Q: What does r²SCAN give for a neutral Si vacancy (next to 4 Si, 2 Ta and 2 Ti) in ZrTiTa$_{2}$Si$_{8}$ in Amm2, orthorhombic (calculated in a cell of 36 atoms)?
A: The mean outward relaxation of the nearest neighbours around the defect is -0.010 Å and the largest atomic shift in the host crystal is 0.156 Å.

Task: estimate the WC result for Co$_{2}$AlSi$_{2}$ in P$\bar{3}$m1, trigonal.
Answer: DOS within ~0.4 eV of E$_{F}$ 0.346 states/eV per atom

Task: estimate the r²SCAN result for the (111) surface of L12 Pt3Sn in Pm-3m (6.9 Å film).
Answer: work function 5.10 eV

Task: estimate the HSE06+D3 result for a sheet of HfZrSSe$_{3}$ in Cm, monoclinic (1L).
Answer: mean nearest-neighbor separation 2.601 Å, thickness between the outermost atoms 3.157 Å, lattice constant a 3.734 Å and b lattice parameter 6.461 Å

Q: What does r²SCAN give for the (001) facet of Ag$_{3}$Sn$_{4}$ in C2/m, monoclinic (d$_{slab}$ = 16.6 Å)?
A: The mean nearest-neighbor separation is 2.840 Å, the extent of the slab's atomic coordinates along the surface normal is 14.67 Å and the shortest interatomic distance is 2.788 Å.

Task: estimate the GGA-PBEsol result for a Pt atom occupying an Al lattice site in β-Mn-type Mo$_{3}$Al$_{2}$C (6.25% Pt substitution) (remark: doubtful: the cells may differ in a second way, such as a distortion that only some of them made, so their differences needn't come from the stated change).
Answer: DOS within ~0.4 eV of E$_{F}$ 0.631 states/eV per atom

Task: estimate the r²SCAN result for a neutral Fe-on-Ge antisite in Fe6GeSi in P4/mmm (32-atom cell, from the pure elements) (remark: doubtful: it includes the strain energy of another functional's geometry).
Answer: E$_{form}$ 0.68 eV

Q: What does PET-OMat-S (machine-learned potential) give for a Mg atom occupying an In lattice site in Ti$_{2}$In in Cmcm, orthorhombic (1 in every 12 substituted)?
A: The substitution energy is 0.87 eV.

Task: estimate the MACE-MPA-0 (machine-learned potential) result for a Ba atom occupying an Y lattice site (site 2 of 2) in CaY$_{2}$ZrO$_{6}$ in R3, rhombohedral (1 in every 8 substituted).
Answer: substitution energy 3.45 eV

Q: What does GGA-PBEsol give for a Zn atom occupying a Pt lattice site in Ru$_{2}$PtCuAl$_{2}$ in P4/mmm, tetragonal (1 in every 4 substituted)?
A: The substitution energy is 1.60 eV.

Task: estimate the HSE result for the (110) facet of CaSnO$_{3}$ in Cmcm, orthorhombic (d$_{slab}$ = 9.0 Å).
Answer: calculated electronic band gap 3.22 eV
Measurements on bulk CaSnO3 (orthorhombic perovskite, Pnma) find a band gap of 4.4 eV.

Task: estimate the PBEsol+DMFT result for a Li atom occupying a Nb lattice site in Cr3Si-type Nb$_{3}$Pt (1 in every 24 substituted).
Answer: maximum long-time d-shell magnetic moment in the paramagnetic phase 0.159 μB and largest instantaneous d-shell magnetic moment 1.760 μB